Calculations on cubic lithium calcium nickel oxide Li$_{2}$CaNi$_{3}$O$_{8}$ (P4$_{3}$32) with r²SCAN yield a volume of 10.1 Å³/atom. Calculations on MgSiTe3 (No. 2) with r2SCAN+rVV10 yield a volume of 29.0 Å³/atom.